Calculated properties

| Formula | Case | Method | Remark | Length of the new H-Hf bond in the product [Å] |
|---|---|---|---|---|
| a-HfO₂ with 6.7 F/nm² | ligand transfer F* + AlH(CH3)2 → H* + AlF(CH3)2, which hands H to a top Hf atom (originally bonded to 5 F and 1 O), surface area of 1.19 nm² per cell | r2SCAN+rVV10 | one patch of a glass that a learned potential made; the surface is metastable, as it has a lower form | 1.82 |